Computed values

Compound & System & Functional & Bond length from Hf to the ligand's carboxyl O [Å] & Shortest bond length from Hf to hydroxide [Å] & Longest bond length from Hf to hydroxide [Å] & Shortest bond length from Hf to water [Å] & Longest bond length from Hf to water [Å] \\
\hline
[Hf(C$_{2}$F$_{3}$O$_{2}$)(OH)$_{3}$(H$_{2}$O)$_{2}$](aq) & distorted octahedral, singlet, ligand bound by 1 carboxyl O; ligand, in any protonation state: trifluoroacetate & B3LYP-D4/C-PCM with no outer waters & 2.232 & 1.996 & 2.001 & 2.284 & 2.337 \\